Simulation summary

Ge3P4 (No. 159) by r2SCAN meta-GGA -> volume per atom 22 Å³/atom
ordered NbAs0.25P0.75 (No. 8), +1% biaxial strain in the (001) plane by DFT-LDA -> volume per atom 16 Å³/atom
Tl3BrI2 (No. 123) by DFT-LDA -> volume per atom 33 Å³/atom
Mg3ZnO4 (P4/mmm), -2.4% uniaxial strain along [001] by rigid-ion Morse (force field) -> volume per atom 9 Å³/atom